[DFT-HSE06] PtSi2 [Pnnm]: formation energy = -0.50 eV per atom
[DFT-HSE06] NiCo3Mn4 [P4/mmm] (remark: doubtful: the cell isn't fully relaxed): formation energy = -0.14 eV per atom
[PET-OMat-S (machine-learned potential)] CdGa2Se3Te [P1]: formation energy = -0.55 eV per atom
[DFT-r2SCAN] lead orthogermanate [P1] (remark: doubtful: it includes the strain energy of another functional's geometry): formation energy = -1.30 eV per atom
[MACE-MPA-0 (machine-learned potential)] In3Co2Nb3 [P-62m]: formation energy = -0.04 eV per atom
[DFT-r2SCAN] Al2Ni3AgHf2 [P-4m2]: formation energy = -0.46 eV per atom
[DFT-r2SCAN] HfPbK2Te4 [P2/m]: formation energy = -1.01 eV per atom
[MS-PBEl] AlIn3NSb3 [Amm2]: formation energy = 0.12 eV per atom